DFT results

crystal; system; method; remark; result
inward diffusion of C at the Si/Ti-terminated C54-TiSi2(131) surface; axes a < b < c, 1.4 C atoms/nm², from its most stable site on the surface to that up to 2.15 Å deep; r2SCAN+rVV10 + harmonic transition-state theory on rescaled rev-vdW-DF2 geometries and vibrations; "not checked against measurements; the highest saddle may be that of a move along the surface; rough, as the saddle is mainly a motion of other atoms; the saddle leads to a state with a displaced host atom"; "log10 of the rate constant in s⁻¹ (200 °C) 6.0; log10 of the rate constant in s⁻¹ (300 °C) 7.2; log10 of the rate constant in s⁻¹ (400 °C) 8.0"
clean rutile GeO2 (110) surface; ordered monolayer of the amine C12H27N (R-NH2 → RNH2*, R = dodecyl), molecular coverage 4.2 nm⁻², 3 per periodic cell; BEEF-vdW on rev-vdW-DF2 geometries; "not checked against measurements; sensitive to the slab's thickness; not every molecule is bonded to the surface"; reaction energy per molecule (from the uncoated surface and the gas, negative if favourable) -1.85 eV
SiH3N(CH3)2/N(CH3)2-covered tetragonal MoSi2(112) (Si-terminated, 4.0 N(CH3)2/nm²); A = 1.24 nm²; rev-vdW-DF2; -; "net Bader charge on the adsorbate 0.00 e; work function change on adsorption -0.11 eV; highest harmonic wavenumber of the adsorbate 3003 cm-1"
CH2CNH on Pt(111); -; rev-vdW-DF2; this method missed its lab check on binding energies; "harmonic free energy of adsorption at 10 Pa (200 °C) -0.57 eV; harmonic free energy of adsorption at 10 Pa (300 °C) -0.28 eV; harmonic free energy of adsorption at 10 Pa (400 °C) 0.00 eV"